DFT results

Q: What does r2SCAN on HSE06 geometries give for N on O's site next to a vacancy of Al in θ-Al2O3 (C2/m) (charge -1, spin 1/2, on the Al site with 4 O at a mean 1.77 Å and the O site with 3 Al at a mean 1.79 Å, about C1 symmetry) (remark: this charge is never the stable one)?
A: The integrated spin density summed over all Al sites is 0.03 electrons, the integrated spin density summed over all N sites is 0.58 electrons and the integrated spin density summed over all O sites is 0.39 electrons.